Calculated properties

| crystal | space group | case | functional | remark | energy of substitution [eV] |
|---|---|---|---|---|---|
| Pt6Cu5 | P1 | Zn substitutional on Cu (Zn(Cu)) (site 4 of 5), on 1 of 15 sublattice sites | HSE06 hybrid DFT | doubtful: it includes the strain energy of another functional's geometry | -0.97 |
| ordered Hg0.5Zn0.5S | P-4m2 | In substitutional on Hg (In(Hg)), on 1 of 8 sublattice sites | PET-OMat-S (machine-learned potential) | - | -0.77 |
| Hf2TaS4Se2 | P-1 | Cl substitutional on Se (Cl(Se)), on 1 of 8 sublattice sites | r²SCAN+D3(BJ) | - | -0.93 |
| In2CuMnS4 | I-42m | Re substituting for Mn, 1 in 4 | DFT (PBEsol) | - | 2.79 |